At the r2SCAN ΔSCF on r2SCAN+rVV10 geometries level, a C atom (in C16H40N4Ta, which has no bond to the surface; bonded to 3 H and C; one of 9 alike) of reacted Ta(NtBu)(NEt2)3 (turned into C16H40N4Ta (with H from the slab, with no bond to the surface)) on ruthenium (0001) bearing a complete H adlayer in the fcc positions (coverage 0.63 per nm²) (remark: not checked against measurements; other products may be lower) shows an initial-state part of the C 1s shift (relative to C bonded to 3 H and C in gaseous Ta(NtBu)(NEt2)3, a mean over 9 such atoms, after adding the adsorbate-free surface's work function) of 1.94 eV.
At the hybrid DFT (HSE06) level, Fe on Zn's site in zinc-blende ZnSe (F-43m) (net spin 5 μB at charge +1 and 4 μB at charge 0) (remark: such energies were too low in their lab check) shows a vertical emission energy if radiative (electron capture at charge +1) of 1.86 eV, a vertical photoionization energy (electron release from charge 0) of 2.38 eV and a vertical photoionization energy (hole release from charge +1) of 0.56 eV.